At the binary-encounter-Bethe (BEB) theory on G0W0 levels//ωB97X-D3(BJ) level, gaseous SbCl2(NHMe) (name: dichloro(methylamido)antimony) (remark: this method missed its lab check) shows a peak total electron-impact ionization cross section of 17.0 Å².
At the binary-encounter-Bethe (BEB) theory on G0W0 levels//ωB97X-D3(BJ) level, gaseous Ti(NEt2)2 (name: bis(diethylamido)titanium) (remark: not checked against measurements) shows a peak total electron-impact ionization cross section of 34.8 Å² and an electron energy at the peak of the ionization cross section of 72 eV.
According to binary-encounter-Bethe (BEB) theory on G0W0 levels//ωB97X-D3(BJ), gaseous AlH2(OtBu) (name: (tert-butoxo)dihydridoaluminium) (remark: this method missed its lab check) has a peak total electron-impact ionization cross section of 16.9 Å².
According to binary-encounter-Bethe (BEB) theory on G0W0 levels//ωB97X-D3(BJ), gaseous ZnMe(O2CH) (name: (formato)(methyl)zinc) (remark: this method missed its lab check) has a peak total electron-impact ionization cross section of 10.9 Å².
According to binary-encounter-Bethe (BEB) theory on G0W0 levels//ωB97X-D3(BJ), gaseous Te(NEtMe)2 (name: bis(ethylmethylamido)tellurium) (remark: this method missed its lab check) has a peak total electron-impact ionization cross section of 28.9 Å².
At the binary-encounter-Bethe (BEB) theory on G0W0 levels//ωB97X-D3(BJ) level, gaseous AlMe2(SiMe3) (name: dimethyl(trimethylsilyl)aluminium) (remark: this method missed its lab check) shows a peak total electron-impact ionization cross section of 23.8 Å².
According to binary-encounter-Bethe (BEB) theory on Hartree-Fock orbitals with an ωB97M-V threshold, gaseous GeMe3(OtBu) (name: (tert-butoxy)trimethylgermane) (remark: this method missed its lab check) has a peak total electron-impact ionization cross section of 23.8 Å².
According to binary-encounter-Bethe (BEB) theory on G0W0 levels//ωB97X-D3(BJ), gaseous MoO2Cl(OEt) (name: chloro(ethoxo)dioxomolybdenum) (remark: not checked against measurements) has a peak total electron-impact ionization cross section of 17.6 Å² and an electron energy at the peak of the ionization cross section of 84 eV.
According to binary-encounter-Bethe (BEB) theory on G0W0 levels//ωB97X-D3(BJ), gaseous Cr(CO)5 (name: pentacarbonylchromium) (remark: not checked against measurements) has a peak total electron-impact ionization cross section of 19.3 Å² and an electron energy at the peak of the ionization cross section of 94 eV.
According to binary-encounter-Bethe (BEB) theory on Hartree-Fock orbitals with an ωB97M-V threshold, gaseous Se(iPr)Cl (name: chloro(isopropyl)selenium) (remark: this method missed its lab check) has a peak total electron-impact ionization cross section of 15.1 Å².
According to binary-encounter-Bethe (BEB) theory on G0W0 levels//ωB97X-D3(BJ), gaseous Y(NH2)(OEt)2 (name: amidodiethoxoyttrium) (remark: not checked against measurements) has a peak total electron-impact ionization cross section of 23.7 Å² and an electron energy at the peak of the ionization cross section of 76 eV.
At the binary-encounter-Bethe (BEB) theory on G0W0 levels//ωB97X-D3(BJ) level, gaseous Ti(NMe2) (name: (dimethylamido)titanium) (remark: not checked against measurements; a ground state's spin is unsure) shows a peak total electron-impact ionization cross section of 14.5 Å² and an electron energy at the peak of the ionization cross section of 67 eV.
According to binary-encounter-Bethe (BEB) theory on G0W0 levels//ωB97X-D3(BJ), gaseous PhEt (name: ethylbenzene) (remark: this method missed its lab check) has a peak total electron-impact ionization cross section of 20.2 Å².
At the binary-encounter-Bethe (BEB) theory on G0W0 levels//ωB97X-D3(BJ) level, gaseous GaMePh (name: methyl(phenyl)gallium) (remark: this method missed its lab check) shows a peak total electron-impact ionization cross section of 21.1 Å².
According to binary-encounter-Bethe (BEB) theory on G0W0 levels//ωB97X-D3(BJ), gaseous Sn(allyl)2 (name: bis(allyl)tin) (remark: this method missed its lab check) has a peak total electron-impact ionization cross section of 21.4 Å².
At the binary-encounter-Bethe (BEB) theory on G0W0 levels//ωB97X-D3(BJ) level, gaseous Co(vtms)(CO)(NO) (name: carbonyl(nitrosyl)(vinyltrimethylsilane)cobalt) (remark: not checked against measurements; spin-contaminated) shows a peak total electron-impact ionization cross section of 28.2 Å² and an electron energy at the peak of the ionization cross section of 82 eV.